- Σ57 (871)[-111] symmetric tilt grain boundary in bcc Ta: PBEsol + Landauer transport (remark: the same calculation in r2SCAN missed its lab check) specific resistance 0.428 fΩ m², mean electron reflection probability 43.0 %, Landauer conductance per area 1.004 ×10¹⁵ S/m²
- tetragonal (P42/nmc) HfO2 with Y on 12.5% of the cation sites and compensating vacancies on 3.12% of the O sites, with the dopants filling adjacent cation planes in turn, normal to the polar phase's c axis, stress-free, Hf28Y4O62 cell: r2SCAN+rVV10 (remark: the tetragonal cell is distorted, and is tetragonal only on average) density 9.827 g/cm³, effective polar phonon frequency 250 cm-1
- amorphous phase of Ir80O20, melt-quenched: DFT-PBEsol (remark: its elements have begun to separate, so it may depend on the cell's size; a learned potential made the glass) typical distance from O to the nearest O 2.57 Å, typical distance from O to the nearest Ir 1.98 Å, typical distance from Ir to the nearest Ir 2.56 Å
- AlRu (space group #221), in tension along [111], other stresses relaxed: DFT-r2SCAN (remark: run without spin, though a magnetic state lies lower at the highest stress; past the first instability in r2SCAN) shortest Ru-Al distance (among the unstrained crystal's neighbours, at the highest stress) 2.54 Å, longest Ru-Al distance (among the unstrained crystal's neighbours, at the highest stress) 3.03 Å, shortest Ru-Ru distance (among the unstrained crystal's neighbours, at the highest stress) 3.09 Å, longest Ru-Ru distance (among the unstrained crystal's neighbours, at the highest stress) 3.09 Å, shortest Al-Al distance (among the unstrained crystal's neighbours, at the highest stress) 3.09 Å, longest Al-Al distance (among the unstrained crystal's neighbours, at the highest stress) 3.09 Å
- wurtzite OZn, point defect Sb_Zn, in its lowest form at each charge: DFT-HSE06 (remark: it may have changed its form; not checked against measurements) change in formation energy at -2% biaxial strain in the (001) plane (charge +1, Fermi level at the valence band top) 145 meV, change in formation energy at +2% biaxial strain in the (001) plane (charge +1, Fermi level at the valence band top) -307 meV
- atomic O adsorbed on TiN(111), with a full layer of O in the places of the next N, and H on one O in three, coverage 1.08 per nm²: r2SCAN+rVV10 (remark: an idealized termination; a bond of the surface opens) shortest bond from adsorbate O to surface Ti 1.82 Å
- interstitial hydrogen in amorphous indium gallium zinc oxide (In:Ga:Zn = 4:2:3), charge -1, with H bonded to Zn at 1.69 Å, In at 1.95 Å, and 2.53 Å from the nearest O: DFT-r2SCAN (remark: a learned potential made the glass; this method's wavenumbers just missed their lab check) highest harmonic wavenumber of H 1523 cm-1, Bader charge of H -0.46 e
- clean Si-Co-Si trilayer-terminated CoSi2(111), surface Co atom (bonded to 7 Si, and to Si of the adsorbate; 0.5 Å below the adsorbate-free surface's top heavy atom) beside reacted SiH2I2 (split into SiH2 (on Co and Si) and 2 × I (on Co and Si)), coverage 0.91 per nm²: RPBE ΔSCF on r2SCAN+rVV10 geometries (remark: its lab check passed, but had no case like this; other products may be lower) core-level Co 2p3/2 binding-energy shift (relative to the substrate's own line) 0.00 eV
- amorphous In-Ga-Zn-O (In:Ga:Zn = 1:2:1), O atom (bonded to 2 Ga and 1 Zn; 3.28 Å from the defect) at an O vacancy (charge +2; the missing O was bonded to 2 Ga and 1 Zn; nearest metals Zn at 2.2 Å, Ga at 2.3 Å, Ga at 2.3 Å, Ga at 3.0 Å and Ga at 3.2 Å): DFT-r2SCAN (remark: such values missed their lab check; a learned potential made the glass) quadrupole coupling C_Q of ¹⁷O 5.00 MHz, field-gradient asymmetry η 0.49
- HfO2:Zr in the polar orthorhombic phase at 75% cation substitution, the dopants filling adjacent (010) cation planes in turn, stress-free, Zr24Hf8O64 cell, uniform polarization reversal with oxygen crossing the cation planes, through Pbcm: DFT (LDA) (remark: not checked against measurements) switching barrier 139.7 meV per formula unit, energy of the reversed state relative to the start, with the dopants left in place -0.1 meV per formula unit, spontaneous polarization (half the charge switched along c) 66.4 μC/cm²
- reaction TiF(OH)3(g) + e⁻ → Ti(OH)3⁺(g) + F(g) + 2e⁻: CCSD(T)//ωB97X-D3(BJ) (remark: not checked against measurements) thermochemical threshold energy at 0 K 13.21 eV
- reaction [Zn(NH3)4]²⁺ + NH3 ⇌ [Zn(NH3)5]²⁺ in aqueous solution: ωB97M-V/C-PCM//B3LYP-D4 with no outer waters (remark: the same calculation in ωB97M-V/SMD missed its lab check) log10 of the binding constant at 25 °C -0.5
- InAs (F-43m) at a substitutional O doping level of 5.6×10²⁰ cm⁻³ (As-site dopant fraction x = 3.12%), periodic array of neutral dopants, at the undoped r2SCAN+rVV10 lattice, no spin-orbit coupling: DFT-r2SCAN (remark: not checked against measurements; its carriers are neither clearly free nor bound) shift of the valence band edge on doping (aligned at the host's cores) -0.064 eV, spectral weight kept by the valence band edge 92 %, share of the valence band edge on O 1.0 %
- B2Zr (space group #191), AlB2-type structure, in shear on (10-11) along [-12-10], other stresses relaxed: DFT-PBEsol true shear stress (at 31.5% shear strain) 7.68 GPa
- gas-phase dissociation AlH(tBu)⁺ → AlH + tBu⁺: ωB97M-V//ωB97X-D3(BJ) (remark: not checked against measurements) dissociation energy at 0 K 1.62 eV
- Nb (space group Im-3m), N trapped at a vacancy: PBEsol on rescaled r2SCAN geometries (remark: not checked against measurements) log10 of the vacancies per host atom needed to trap half of the N (100 °C) -5.0, log10 of the vacancies per host atom needed to trap half of the N (400 °C) -3.2, log10 of the vacancies per host atom needed to trap half of the N (800 °C) -2.3
- H on Te's site in free-standing monolayer 2H-MoTe2: rev-vdW-DF2 (remark: its spin or shape changed in this method; such values missed their lab check) transition level above valence band (+1/0) 0.27 eV, transition level below conduction band (+1/0) 0.84 eV, transition level relative to the vacuum level (+1/0) -4.81 eV, transition level above valence band (0/-1) 1.00 eV, transition level below conduction band (0/-1) 0.11 eV, transition level relative to the vacuum level (0/-1) -4.08 eV
- quartz (O2Si) (space group #154), point defect P_Si: DD-RSH-CAM (remark: this method missed its lab check) highest stable charge 1 e, lowest stable charge -1 e
- slab of Al0.25Ga0.75N with Si3N4-covered polar faces, Al atom (bonded to 3 N at 1.84 Å; 0.0 Å from the defect's centre; 1.2 Å into the Al0.25Ga0.75N from the interface at the metal face (0001) of Al0.25Ga0.75N) at an Al dangling bond (backed by three N) (charge +1; 1.2 Å into the Al0.25Ga0.75N from the interface at the metal face (0001) of Al0.25Ga0.75N) in a stack: HSE06 ΔSCF (remark: atoms' shifts narrowly missed their lab check; one small model of the interface; the frozen core made Al's shifts 12% off in test molecules) core-level Al 2p binding-energy shift (relative to the mean line inside the Al0.25Ga0.75N without the defect) 1.30 eV
- the gas-phase dissociation AlH2(OMe) → AlH(OMe) + H: ωB97M-V//ωB97X-D3(BJ) (remark: not checked against measurements) bond dissociation energy at 0 K 3.64 eV
- Co2 cluster on Ir(111), lowest form found, unreacted with the surface: r2SCAN+rVV10 (remark: this method missed its lab check; the reference is hcp Co, though this method puts fcc lower) energy per atom relative to the bulk metal 0.77 eV
- Rh adatom on a free-standing 1H-NbS2 monolayer containing a single top-layer S vacancy: RPBE on rev-vdW-DF2 geometries (remark: the same calculation in r2SCAN+rVV10 missed its lab check) binding energy (at its deepest site, against the free atom, positive if bound) 4.24 eV, energy relative to the free atom (at the transition state for passing through) -2.70 eV, energy relative to an adatom on the pristine sheet (at its deepest site) -0.48 eV, energy relative to an adatom on the pristine sheet (at the transition state for passing through) 1.06 eV
- CuCl2(001), reaction Cu* + CO(g) → Cu(CO)* at a top Cu atom (originally bonded to 4 Cl), 1.67 nm² cell: r2SCAN+rVV10 (remark: not checked against measurements; a lower magnetic state may exist; an electron also moves, which the equation doesn't show; its electronic state is in doubt) reaction energy of the ligand's uptake 0.59 eV
- reaction Al(EtCp)Cl2* → Al(EtCp)Cl* + Cl* on Al/Ir-terminated IrAl(110): rev-vdW-DF2 Al-Cl distance in the transition state (breaking bond) 2.88 Å, magnitude of the transition state's imaginary frequency (rigid slab) 70 cm-1, net Bader charge on the adsorbate in the transition state -0.30 e, zero-point correction to the forward barrier -0.02 eV
- reaction Mo(s) + H2O2(g) → MoO2(s) + H2(g): rev-vdW-DF2 (remark: not checked against measurements) electronic reaction energy -4.86 eV, reaction free energy with each gas at 1 bar (200 °C) -4.71 eV, reaction free energy with each gas at 1 bar (300 °C) -4.64 eV, reaction free energy with each gas at 1 bar (400 °C) -4.57 eV
- diamond (C), interstitial Ga diffusion, path: the lowest for long-range travel along one line, charge +1: DFT-HSE06 migration barrier 3.37 eV
- full-Heusler Ga2LiRh, r2SCAN structure: LAK + Boltzmann transport with a constant mean free path (remark: not checked against measurements) transverse orbital magnetoresistance Δρ/ρ (averaged over three axes, with field times mean free path at 100 T nm) 0.38 %, transverse orbital magnetoresistance Δρ/ρ (averaged over three axes, with field times mean free path at 1000 T nm) 14 %, longitudinal orbital magnetoresistance Δρ/ρ (averaged over three axes, with field times mean free path at 100 T nm) 0.24 %, longitudinal orbital magnetoresistance Δρ/ρ (averaged over three axes, with field times mean free path at 1000 T nm) 9.9 %
- a-GaZnO (Ga:Zn = 2:1), Ga atom (bonded to 5 O; to 4 O without the defect; 2.67 Å from the defect) at interstitial H (charge +1; as a hydroxyl; nearest metals Zn at 2.2 Å, Zn at 2.4 Å, Zn at 2.5 Å, Ga at 2.7 Å and Zn at 2.9 Å): DFT-r2SCAN (remark: such values missed their lab check; a learned potential made the glass) quadrupole coupling C_Q of ⁷¹Ga 14.3 MHz, field-gradient asymmetry η 0.49
- gas-phase dissociative electron attachment e⁻ + ZnEt2(NHMe2) → ZnEt(NHMe2) + C2H5⁻: r2SCAN-D4//ωB97X-D3(BJ) (remark: not checked against measurements) thermochemical threshold energy at 0 K 3.08 eV
- gas-phase dissociative ionization e⁻ + GeEtCl2 → GeEtCl⁺ + Cl + 2 e⁻: ωB97M-V//ωB97X-D3(BJ) (remark: not checked against measurements) thermochemical threshold energy at 0 K 11.11 eV
- polar orthorhombic (Pca21) ZrO2 with Mn on 3.12% of the cation sites and compensating vacancies on 1.56% of the O sites, stress-free, one quasi-random Zr31MnO63 cell, uniform polarization reversal with the polar and spacer layers swapping roles: r2SCAN+rVV10 mean travel of the anions relative to the cations 0.552 Å, effective charge of an anion over its travel -1.97 e
- Mg/O co-substituted wurtzite GaN (4.17% of cation sites Mg, 4.17% of anion sites O), stress-free, one quasi-random Ga46Mg2N46O2 cell: DFT-HSE06 (remark: not checked against measurements) static permittivity perpendicular to c (at fixed strain) 9.20, static permittivity along c (at fixed strain) 10.34